First-principles data

MACE-MPA-0 (machine-learned potential) predicts that VTa5C3 (#156) has a bulk modulus B_0 of 274 GPa. DFT-PBEsol predicts that AlAu2Ag (#194) has a bulk modulus B_0 of 130 GPa. SevenNet-0 (machine-learned potential) predicts that Ga4PN2Sb (#6) (remark: doubtful: it relaxed to a cell whose proportions differ from the given one's by over 8%) has a bulk modulus B_0 of 53 GPa. DFT-r2SCAN gives BiInO4 (#65) a bulk modulus B_0 of 157 GPa. DFT-HSE06 predicts that B2PN (#115) has a bulk modulus B_0 of 241 GPa. GFN1-xTB (tight binding) predicts that Pb4SSe2Te (#10) has a bulk modulus B_0 of 100 GPa. DFT-HSE06 gives Rh2CoY2Ge (#12) a bulk modulus B_0 of 141 GPa. PET-OMAD-S (machine-learned potential) gives Hg3S2Te (#186) a bulk modulus B_0 of 49 GPa. DFT-PBEsol gives RhRbTe2 (#160) a bulk modulus B_0 of 45 GPa. DFT-r2SCAN predicts that In2At3 (#141) has a bulk modulus B_0 of 18 GPa. PET-OMAD-S (machine-learned potential) gives Bi2Pd4Zr3As2 (#121) a bulk modulus B_0 of 105 GPa. DFT-PBEsol gives Sc3Zn2Ga (P-3m1) a bulk modulus B_0 of 85 GPa. N12 gives CaBa2Te3 (#164) a bulk modulus B_0 of 32 GPa. PET-OMAD-S (machine-learned potential) predicts that Ca2Ba2P2O (#139) has a bulk modulus B_0 of 50 GPa. DFT-HSE06 predicts that Al5TaTi2 (#25) has a bulk modulus B_0 of 129 GPa. MACE-MPA-0 (machine-learned potential) predicts that Ni3CaSr2Si6 (#12) has a bulk modulus B_0 of 84 GPa.